Simulation summary

Task: estimate the LC-ωPBE-D3(BJ)/SMD//B3LYP-D4 result for the aqueous cleavage of the Hf-O bond of Hf(OH)3-OY(OH)2(H2O) (a cluster model of doped or mixed HfO2) by HF (3 additional explicit waters, etchant concentration 1 mol/L, via initial coordination of the entering group to the metal) (remark: this method missed its lab check; a structure keeps a stray imaginary mode; includes the metal's uptake of water; the metal may hold too few waters; forms with a further bridge, which can be much lower, were left out).
Answer: G(intermediate) − G(separated reactants) at 25 °C (bond intact, new non-aqua ligand on the metal) -155.2 kJ mol⁻¹

Task: estimate the PBE0-D3(BJ)/SMD//B3LYP-D4 result for the aqueous cleavage of the Ga-As bond of Ga(OH)2(H2O)-AsH2 (a cluster model of GaAs) by acid hydrolysis with H3O⁺ (2 further explicit waters, etchant at 1 mol/L, hydrolysis) (remark: this method missed its lab check; includes the metal's uptake of water; the metal may hold too few waters).
Answer: G_INT − ΣG(isolated reactants) at 25 °C for the intact-bond intermediate with nothing new on the metal apart from water -0.2 kJ mol⁻¹ and Gibbs free energy of the product complex relative to the separated reactants at 25 °C 4.4 kJ mol⁻¹

Q: What does ωB97M-V/C-PCM//B3LYP-D4 give for the aqueous oxidation of the Si-Sb bond of SiH2(OH)-SbH2 (a cluster model of antimony-doped silicon) by peracetic acid (multistep oxidation in 1 M etchant with 3 extra explicit solvent waters) (remark: this method missed its lab check)?
A: The Gibbs free energy of the intermediate (adduct) relative to the separated reactants at 25 °C is 90.3 kJ mol⁻¹ and the ΔG(TS2) vs. separated reactants, Sb–O bond forming, Si–Sb and O–O bonds breaking, 2 H transfers, T = 25 °C is 94.8 kJ mol⁻¹.

Q: What does ωB97M-V/SMD//B3LYP-D4 give for H3PO4-induced splitting of GaCl2(H2O)-OGa(OH)2(H2O) (Ga2O3 model cluster) at its Ga–O bond under aqueous conditions (3 additional explicit waters, etchant concentration 1 mol/L, via initial coordination of the entering group to the metal) (remark: this method missed its lab check; a structure keeps a stray imaginary mode; includes the metal's uptake of water; the metal may hold too few waters; forms with a further bridge, which can be much lower, were left out)?
A: The G(intermediate) − G(separated reactants) at 25 °C (bond intact, new non-aqua ligand on the metal) is -30.0 kJ mol⁻¹.